DFT results

Within DFT (r2SCAN), off-center Cl on Au's site in AlAu (P2<sub>1</sub>/m, no. 11) (2e Au site with nearest neighbour Al at 2.61 Å (β = 92°)) (remark: not checked against measurements) is found to have a formation energy relative to the most stable Cl site in the extreme Au-rich limit, where a native defect has zero formation energy of 0.00 eV, a formation energy relative to the most stable Cl site in the extreme Al-rich limit, where a native defect has zero formation energy of 0.00 eV and a ΔE<sub>f</sub> relative to the most stable Cl site (midpoint chemical potentials) of 0.00 eV. Within r2SCAN with HSE06 band edges, a ruthenium-for-zirconium substitution (RuZr) in m-zirconium(IV) oxide (remark: not converged with the cell's size; less sure for a partly filled d or f shell; the carriers may be the host's own; a charge may not be stable; the host's gap may be too narrow) is found to have a (3+/2+) level relative to the valence band maximum of 0.36 eV and a (3+/2+) level's depth below the conduction band minimum of 4.85 eV.